Computed values

oxygen on a monolayer of Al on Mo on Ti(0001) at -4.5% strain by HSE06 (our DFT code) => O adsorption energy at 1/4 ML -4.08 eV, O adsorption energy from 1/4 to 1/2 ML -4.34 eV, O adsorption energy from 1/2 to 1 ML -5.05 eV, change in work function at 1/4 ML 0.01 eV
O-covered Mg–Pb–Mg(0001) surface under a strain of +6% by BEEF-vdW (VASP, free layers: 2, layers: 4, spin orbit: False) => O adsorption energy at 1/4 ML -4.39 eV, O adsorption energy from 1/4 to 1/2 ML -4.64 eV